Simulation summary

| formula | symmetry | method | remark | alloy formation enthalpy from the C2/m parent compounds LaCO and LaCS [meV atom⁻¹] |
|---|---|---|---|---|
| La4C4S3O | Cm | DFT (LDA) | doubtful: it includes the strain energy of another functional's geometry | 58.05 |